GGA-PBEsol run on wurtzite MgS (P63mc), started as wurtzite finished: transverse wave speed c_T in a polycrystalline solid = 2.927 km s⁻¹, elastic-constant Debye temperature T_D = 347.5 K
GGA-PBEsol run on BaCdO2 (P3121), with the lattice vectors of BaZnO2 (remark: without LO-TO splitting) finished: highest-frequency Γ mode without LO–TO splitting = 671 1/cm
GGA-PBEsol run on AgHg2InTe2Se2 (Fmm2) finished: volume per atom = 30.8 Å³/atom
rSCAN run on ordered In0.4Al0.6P0.4As0.6 (R3m) finished: ΔH_f = -0.53 eV/atom
GGA-PBEsol run on Sn2HfSiO8 (C2/m) finished: m_e* = 0.30 m_0
PBEsol on HSE06 bands with spin–orbit coupling run on AlB2N3 (Cm), P = 8 GPa finished: mean mobility of electrons over crystal directions at room temperature = 100.5 cm²/(V s)
MACE-MPA-0 (machine-learned potential) run on ordered Cd0.5Zn0.5Te (Pmm2) (remark: without LO-TO splitting) finished: highest-frequency Γ mode without LO–TO splitting = 173 1/cm
GGA-PBEsol run on CaMo2O5 (P21/m) finished: average distance from the Mo site to its first coordination shell = 1.773 Å
GGA-PBEsol run on YScIn2N4 (R-3m), uniaxially strained by -0.8% along [0001] finished: lattice parameter a = 3.333 Å, c-axis lattice parameter = 31.25 Å, density ρ = 6.951 g cm⁻³, nearest-neighbor distance averaged over all atoms = 2.312 Å, shortest Sc nearest-neighbour distance = 2.267 Å, longest Sc–neighbour distance in the first coordination sphere = 2.267 Å
GGA-PBEsol run on CaPdPtGa2 (I-4m2) (remark: without LO-TO splitting) finished: highest-frequency Γ mode without LO–TO splitting = 242 1/cm
r²SCAN run on MnAlSn (Pnma), biaxial ε_∥ = +0.8%, (001) plane finished: E_strained − E_unstrained = 1.067 meV per atom, average in-plane stress (tensile positive) = 1.386 GPa
PET-OMAD-S (machine-learned potential) run on Re7Os (P-6m2) finished: volume per atom = 14.5 Å³/atom
r2SCANh run on CaCu2SiTe4 (I-42m) finished: calculated minimum direct energy gap = 2.257 eV
HSE06 run on KAuS (Cmcm) finished: calculated minimum direct energy gap = 3.184 eV
LDA run on TiSiO4 (I-4), +1.5% biaxial strain in the (001) plane finished: calculated VBM–CBM gap = 4.03 eV
r2SCANh+SOC run on YPb2SbO6 (C2/m), [001], [010] shear strain component = +4.5% finished: E_strained − E_unstrained = 6.095 meV per atom, shearing stress (τ) = 3.053 GPa
PET-MAD-S 1.6 (machine-learned potential) run on SrSn2S3 (P-3m1) finished: K_0 = 54 GPa
HSE06 run on ordered MgS0.25Se0.25Te0.5 (Amm2) (remark: doubtful) finished: hole effective mass (harmonic mean over directions) = 0.526 m_0
rev-vdW-DF2 run on Sr2TeBr2 (R-3m), +2.25% uniaxial strain along [0001] (remark: without LO-TO splitting) finished: highest-frequency Γ mode without LO–TO splitting = 159 1/cm
HSE06 run on Ga2Al2As3Bi (R3m) (remark: doubtful: it includes the strain energy of another functional's geometry) finished: ΔH_f = -0.37 eV/atom
r²SCAN run on Cd3In2GaBi3S3 (Cm) finished: density ρ = 6.118 g cm⁻³, nearest-neighbor distance averaged over all atoms = 2.574 Å, lattice parameter a = 7.719 Å, b lattice parameter = 13.38 Å, c-axis lattice parameter = 7.595 Å, angle between the a and c axes of the conventional cell = 109.7 degrees
r²SCAN run on InGaNSb (R3m) finished: volume per atom = 20.9 Å³/atom
HISS+SOC run on ordered SnWS1.5Se2.5 (Pm) finished: calculated VBM–CBM gap = 0.00 eV
HSE12 run on chalcopyrite CuBSe2 finished: calculated VBM–CBM gap = 2.72 eV